When BeMoOs [Ima2, No. 46] is calculated with r2SCAN, the net spin moment is 0.0 μ_B/atom.

When GePt3Sm [P4mm, No. 99] is calculated with r2SCAN (remark: 4f moments left out), the net spin moment is 0.0 μ_B/atom.

When F3NaOSn [Pnma, No. 62] is calculated with HSE06, the net spin moment is 0.0 μ_B/atom.

We ran r2SCAN on KS4V10 [P4/mmm, No. 123] and found that its net spin moment is 0.0 μ_B/atom.

When CsGe3Rh4 [P4/mmm, No. 123] is calculated with PBEsol, the net spin moment is 0.0 μ_B/atom.

We ran r2SCAN+rVV10 on CdI2-type manganese iodide and found that its net spin moment is 0.0 μ_B/atom.

We ran r2SCAN on BaB2O4 [Pbcn] and found that its net spin moment is 0.0 μ_B/atom.

When Bi2O9V2Zn [Cmc21, No. 36] is calculated with r2SCAN+rVV10, the net spin moment is 0.0 μ_B/atom.

When Al3CoMo2 [P63/mmc, No. 194] is calculated with r2SCAN (remark: the magnetic order is undecided), the net spin moment is 0.0 μ_B/atom.

We ran HSE06 on AgO4ScZn2 [P-3m1, No. 164] and found that its net spin moment is 0.0 μ_B/atom.

We ran r2SCAN+U+rVV10 on Ni(NO3)2·2H2O [P21/c, No. 14] (remark: the magnetic order is undecided) and found that its net spin moment is 0.1 μ_B/atom.

When Ge4Re12Tc12Zr [I-43m, No. 217] is calculated with r2SCAN, the net spin moment is 0.0 μ_B/atom.

When Mo4Ta [I4/m, No. 87] is calculated with r2SCAN, the net spin moment is 0.0 μ_B/atom.

We ran r2SCAN+rVV10 on Li2SiTeO6 [R3] and found that its net spin moment is 0.0 μ_B/atom.

When CaO12Sn3Ti4 [P-1, No. 2] is calculated with PBEsol, the net spin moment is 0.0 μ_B/atom.

We ran HSE06 on CaGaO5Ta [C2/c, No. 15] and found that its net spin moment is 0.0 μ_B/atom.